DFT results

Crystal; Symmetry; Method; Result
ReCoB2; Amm2, no. 38; HSEsol; lowest optical-branch frequency at the BZ center (negative for an imaginary mode) 119.9 1/cm
Fr5CuO2S; P4/mmm, no. 123; r2SCAN; electron effective mass 0.44 m_0